DFT results

BaSrCdTeO6 (space group Cm, monoclinic) / r²SCAN / atomic volume: 14.3 A^3/atom
BeAu2Br4 (space group I-42m, tetragonal) / rSCAN / theoretical minimum vertical band gap: 1.380 eV
Ca3PdAg2 (space group P4/mmm, tetragonal) / PET-MAD-S 1.6 (machine-learned potential) / lowest zone-center optical phonon frequency (negative if imaginary): 59.36 cm-1
MgSc2Ir (space group P4/mmm, tetragonal) / DFT-LDA / ΔE_f: -0.56 eV/atom
ordered CsPbBr0.5Cl2.5 (space group Cm, monoclinic) / GGA-PBEsol / atomic volume: 33.8 A^3/atom
PoSe2 (space group C2/m) / PET-MAD-S 1.6+D3(BJ) (machine-learned potential) / bulk modulus K: 26 GPa
BaCaCuAg (space group Amm2, orthorhombic) / r2SCAN+SOC / ΔE_f: -0.12 eV/atom
PbHgSSe (space group P3m1, trigonal) / GGA-PBEsol (remark: doubtful) / static dielectric constant: 32.1